DFT results

compound, system, theory, remark, result
surface reaction hfac(ads) + H2O(ads) → Hhfac(ads) + OH(ads) on Ru(0001), "Hhfac: hexafluoroacetylacetone (enol), hfac: hexafluoroacetylacetonate", optB88-vdW//rev-vdW-DF2, not checked against measurements, "surface reaction energy ΔE, each adsorbate in its own cell -0.06 eV"
MoO2Cl(ads) → MoOCl(ads) + O(ads) on the Mo(321) surface, -, rev-vdW-DF2, this method puts whole depositions too far uphill, "surface reaction energy ΔE, each adsorbate in its own cell -0.38 eV"
α-cristobalite SiO2(101) with 4.9 Cl per nm², "reaction Mo(CO)6 → Mo(CO)5* + CO, 1.63 nm² cell", optB88-vdW//r2SCAN+rVV10, not checked against measurements, "ΔE, separated reactants → adsorbed products 0.65 eV; reaction energy to the fully separated products, referenced to the separated reactants 0.87 eV; energy cost of desorbing the volatile by-product 0.22 eV"
HF* → F* + H* on F-precovered Rh(111) (13.9 F atoms/nm²), supercell area of 1.01 nm², r2SCAN+rVV10//rev-vdW-DF2, "not checked against measurements; an adsorbed state may be short-lived; an adsorbed atom has sunk below the surface; the products may have a lower form, or attract; the slab's lower magnetic state isn't used", "surface reaction energy ΔE, each adsorbate in its own cell 2.12 eV"